NiPd3Pt12 in P4/mmm was studied in r²SCAN, where its Ni-site μ_spin magnitude (incl. SOC) equals 1.05 μB, its Pd-site μ_spin magnitude (incl. SOC) equals 0.09 μB and its net spin magnetic moment including spin–orbit interaction equals 2.46 μB per formula unit.